Calculations on the CF2 + Br channel of gas-phase CF2Br dissociation with B2GP-PLYP-D3(BJ)//ωB97X-D3(BJ) (remark: not checked against measurements) yield a bond dissociation energy at 0 K of 1.44 eV.

With r2SCAN-D4//ωB97X-D3(BJ), we obtain for the gas-phase dissociation SiMe3(CH2tBu) → SiMe3 + CH2tBu (remark: not checked against measurements) a bond dissociation energy at 0 K of 3.41 eV.